bare RuAl(110), surface Ru atom (bonded to 6 Al and 4 Ru, and to Cl of the adsorbate; 0.1 Å above the adsorbate-free surface's top heavy atom) beside intact adsorbed SiMe3Cl, coverage 1.00 per nm² | r2SCAN ΔSCF on r2SCAN+rVV10 geometries (remark: its lab check passed, but had no case like this; its calibration, in a metal, may not carry over; at best metastable, as a reacted form is lower) | Ru 3d5/2 binding energy (referenced to the Fermi level, calibrated to one measured line) 278.71 eV
clean Ru(0001), surface Ru atom (bonded to 9 Ru, and to Cl of the adsorbate; level with the adsorbate-free surface's top heavy atom; one of 3 alike) beside reacted AlCl3 (split into AlCl2 (on Ru) and Cl (on Ru)), at a coverage of 0.99/nm² | PBEsol ΔSCF on r2SCAN+rVV10 geometries (remark: its lab check passed, but had no case like this; other products may be lower) | Ru 3d5/2 binding energy (referenced to the Fermi level, calibrated to one measured line) 279.77 eV | Ru 3d5/2 core-level shift with respect to the substrate line -0.22 eV
(0001)-oriented α-Al2O3 with its surface hydroxylated to 15.3 bridging OH per nm², Ru atom (in C8H10O2Ru; bonded to 6 C, and to O of the surface) of the adsorbed product of the step Ru(dmbd)(CO)3 → Ru(dmbd)(CO)2* + CO (dmbd = 2,3-dimethylbutadiene), at a coverage of 0.73/nm² | PBEsol ΔSCF on r2SCAN+rVV10 geometries (remark: its lab check passed, but had no case like this; its calibration, in a metal, may not carry over; the product may have lower forms; less sure for a transition metal in a compound) | Ru 3d5/2 core-level binding energy (CLBE, from the surface's pre-adsorption vacuum level, aligned to one measured peak) 285.63 eV
hydroxylated monoclinic HfO2(-111), with 2.3 terminal OH and 2.3 bridging OH per nm², Ru atom (in C8H8O2Ru; bonded to 6 C, and to O of the surface) of the adsorbed product of the step Ru(chd)(CO)3 → Ru(chd)(CO)2* + CO (chd = 1,3-cyclohexadiene), coverage 0.76 per nm² | r2SCAN ΔSCF on r2SCAN+rVV10 geometries (remark: its lab check passed, but had no case like this; its calibration, in a metal, may not carry over; the product may have lower forms; less sure for a transition metal in a compound) | Ru 3d5/2 core-level binding energy (CLBE, from the surface's pre-adsorption vacuum level, aligned to one measured peak) 286.29 eV